Calculated properties

DFT (PBEsol) run on cubic CsN2V (Fd-3m), +0.5% uniaxial deformation along [110] finished: ΔE vs. the undeformed cell = 0.152 meV per atom, uniaxial stress (tension positive) = 0.623 GPa
r2SCAN meta-GGA run on trigonal ordered SrCd0.5Zn0.5OS (P3m1) finished: elastic Debye temperature θD = 310.4 K